Simulation summary

formula  method  remark  valence offset (film less substrate) [eV]  conduction offset (film less substrate) [eV]  experimental value
Fm-3m Xe(111) on R-3m GeSb2Te4(0001)  r²SCAN+rVV10 with HSE06 band edges  -  -3.44  3.30  -
tetragonal BiOF(001) covered by orthorhombic Ca3Ti2O7(100)  r²SCAN+rVV10 with HSE06 band edges  -  0.994  0.823  -
monoclinic BiVO4(010) covered by monoclinic Y2MoO6(010)  r²SCAN+rVV10 with HSE06 band edges  -  -0.290  -0.0974  -
InSe(0001) (P63/mmc) covered by orthorhombic La2TiO5(001)  r²SCAN+rVV10 with HSE06 band edges  -  0.596  4.57  -
Fm-3m PbS(100) on C2/c Li3TaO4(001)  r²SCAN+rVV10 with HSE06 band edges  -  2.82  -2.90  -
rhombohedral InSe(0001) covered by rhombohedral KNdTe2(10-11), fit 2  r²SCAN+rVV10 with HSE06 band edges  4f levels left out  0.800  1.27  -
cubic SrO(100) covered by orthorhombic SrCO3(101)  r²SCAN+rVV10 with HSE06 band edges  -  -1.46  0.170  -
rhombohedral Al2O3(0001) covered by rhombohedral Ga2O3(0001)  r²SCAN+rVV10 with HSE06 band edges  -  -0.00235  -3.56  the interface of Ga2O3 with Al2O3: valence band offset = 0.48 eV (in size, film on (-201) Ga2O3, XPS), conduction band offset = 1.5 eV (Al2O3's edge is the higher, film, Al2O3 by plasma-enhanced ALD)
rhombohedral NaErS2(0001) covered by hexagonal ZnO(0001)A  r²SCAN+rVV10 with HSE06 band edges  4f levels left out  -0.0924  -0.709  -
tetragonal SnO2(100) covered by cubic CdTe(110)  r²SCAN+rVV10 with HSE06 band edges  -  2.59  1.02  -
rhombohedral MgTiO3(01-12) covered by cubic ZnAl2O4(111)  r²SCAN+rVV10 with HSE06 band edges  -  0.802  1.58  -
Immm Na2PtO2(001) on Fd-3m Si(110)  r²SCAN+rVV10 with HSE06 band edges  -  -0.258  1.81  -
orthorhombic InPO4(010) covered by orthorhombic AlInN2(110) [wurtzite (10-10)]  r²SCAN+rVV10 with HSE06 band edges  -  0.418  -1.60  -
cubic BaO(100) covered by trigonal SrMg2As2(10-11), fit 2  r²SCAN+rVV10 with HSE06 band edges  -  1.72  0.355  -
tetragonal SnO(001) covered by tetragonal AgAuF4(100)  r²SCAN+rVV10 with HSE06 band edges  -  -1.19  0.867  -
P21/m PbTi3O7(001) on F-43m GaP(111)B, fit 2  r²SCAN+rVV10 with HSE06 band edges  -  -2.02  -0.946  -
orthorhombic InGaN2(010) [wurtzite (10-10)] covered by monoclinic ScAl3N4(010) [wurtzite (11-20)]  r²SCAN+rVV10 with HSE06 band edges  -  -0.674  2.77  -
rhombohedral Ba2NF(10-14) covered by tetragonal AlInP2(001) [zincblende (100)]  r²SCAN+rVV10 with HSE06 band edges  -  0.490  0.838  -
hexagonal MoTe2(0001) covered by cubic TlBr(110), fit 2  r²SCAN+rVV10 with HSE06 band edges  -  -0.589  0.0526  -
monoclinic TaON(100) covered by tetragonal CaWO4(001)  r²SCAN+rVV10 with HSE06 band edges  -  -2.27  0.236  -
rhombohedral MgCN2(11-20) covered by monoclinic Zn2V2O7(110)  r²SCAN+rVV10 with HSE06 band edges  -  -1.99  -3.57  -
orthorhombic BaCO3(100) covered by tetragonal GdVO4(110)  r²SCAN+rVV10 with HSE06 band edges  4f levels left out  -0.604  -2.41  -
hexagonal AlN(11-20) covered by orthorhombic AlInN2(010) [wurtzite (10-10)]  r²SCAN+rVV10 with HSE06 band edges  -  0.941  -2.19  -
cubic CrN(100) covered by SiC(110) (F-43m)  r²SCAN+rVV10 with HSE06 band edges  -  0.232  0.837  -
P4/mmm K2PdCl4(100) on I-42d CuInSe2(101)  r²SCAN+rVV10 with HSE06 band edges  -  -0.617  1.69  -
trigonal CaI2(0001) covered by tetragonal SrMoO4(001)  r²SCAN+rVV10 with HSE06 band edges  -  -1.08  -0.180  -
cubic GaAs(100) covered by cubic KI(100), fit 2  r²SCAN+rVV10 with HSE06 band edges  -  -2.02  1.39  -
tetragonal GdVO4(100) covered by orthorhombic ThS2(001)  r²SCAN+rVV10 with HSE06 band edges  4f levels left out  3.33  0.521  -
tetragonal BaHCl(001) covered by cubic ZnSe(110)  r²SCAN+rVV10 with HSE06 band edges  -  0.483  -1.61  -
tetragonal WO3(001) covered by tetragonal CsAuCl3(001)  r²SCAN+rVV10 with HSE06 band edges  -  2.04  1.22  -
rhombohedral CaCN2(11-20) covered by hexagonal InGaO3(0001)  r²SCAN+rVV10 with HSE06 band edges  -  -1.12  -2.68  -
trigonal Te(10-10) covered by orthorhombic CdP2(100)  r²SCAN+rVV10 with HSE06 band edges  -  -0.247  1.46  Te on CdP2: Schottky barrier for electrons = 1.2 eV (single crystal, 2e+16 carriers per cm³, n-type, metal deposited in vacuum, cleaved surface)